Mg₃HfNi₄ (P4/mmm, #123), neutral hydrogen at an interstitial site (Hᵢ), 32 atoms/cell by PBEsol → density of states N(E) averaged over approximately EF ± 0.4 eV 0.577 states/eV per atom
Mg3Y3PtSi2 (P-62m), neutral Si interstitial, 27-atom cell by r2SCAN → density of states N(E) averaged over approximately EF ± 0.4 eV 0.348 states/eV per atom
Sc₃GeTe₂ (C2/c, #15), substitutional antimony impurity at the germanium site (SbGe), 1/6 substitution by HSE06 → density of states N(E) averaged over approximately EF ± 0.4 eV 0.350 states/eV per atom
In₂SiSTe₂ (Fmm2, #42) by r2SCAN → density of states N(E) averaged over approximately EF ± 0.4 eV 0.398 states/eV per atom